Computed values

When monoclinic NiFe$_{2}$Se$_{4}$ (C2/m, no. 12) is calculated with DFT (PBEsol), the DOS near E$_{F}$ (about ±0.2 eV) is 0.781 states/eV per atom, the near-E$_{F}$ spin polarization is 5.96 % and the maximum spin magnetic moment on a single atom is 0.706 Bohr magnetons.
We ran r2SCAN meta-GGA on the tetragonal Cr$_{3}$Si$_{4}$(110) surface (I4/mmm, no. 139) (6.4 Å thick film) and found that its DOS near E$_{F}$ (about ±0.2 eV) is 0.472 states/eV per atom.
We ran r2SCAN meta-GGA on the orthorhombic La$_{2}$Sb(110) surface (Pnma, no. 62) (8.1 Å thick film) and found that its DOS near E$_{F}$ (about ±0.2 eV) is 0.926 states/eV per atom.
We ran HSE06 hybrid DFT on the orthorhombic La$_{2}$In(001) surface (Pnma, no. 62) (4.9 Å thick film) and found that its DOS near E$_{F}$ (about ±0.2 eV) is 0.917 states/eV per atom.
When hexagonal Ti$_{4}$RuAlN$_{2}$ (P-6m2, no. 187) is calculated with r2SCAN meta-GGA, the DOS near E$_{F}$ (about ±0.2 eV) is 0.559 states/eV per atom.
We ran MS-B86bl on rhombohedral Co$_{2}$Al$_{3}$ (R-3m, no. 166) and found that its DOS near E$_{F}$ (about ±0.2 eV) is 0.555 states/eV per atom, its near-E$_{F}$ spin polarization is -27.51 % and its maximum spin magnetic moment on a single atom is 0.896 Bohr magnetons.
We ran DFT-LDA on the (001) surface of CoNi2Sn4 (C2/m) (10.0 Å film) and found that its DOS near E$_{F}$ (about ±0.2 eV) is 0.608 states/eV per atom.
When hexagonal Mg$_{3}$RhAl$_{3}$Si$_{2}$ (P-62m, no. 189) is calculated with r2SCAN+SOC (remark: doubtful), the DOS near E$_{F}$ (about ±0.2 eV) is 0.364 states/eV per atom.
We ran HSE06 hybrid DFT on the rhombohedral LaScSe$_{2}$(11-20) surface (R-3m, no. 166) (11.9 Å thick film) and found that its DOS near E$_{F}$ (about ±0.2 eV) is 0.406 states/eV per atom.
We ran HSE06 hybrid DFT on tetragonal NaFeP (P4/nmm, no. 129) and found that its DOS near E$_{F}$ (about ±0.2 eV) is 0.235 states/eV per atom.
When the tetragonal BaRuIrGe$_{2}$(100) surface (I-4m2, no. 119) (4.3 Å thick film) is calculated with DFT (PBEsol) (remark: doubtful), the DOS near E$_{F}$ (about ±0.2 eV) is 1.062 states/eV per atom.
We ran WC on the hexagonal close-packed Sn(10-11) surface (10.2 Å thick film) and found that its DOS near E$_{F}$ (about ±0.2 eV) is 0.632 states/eV per atom.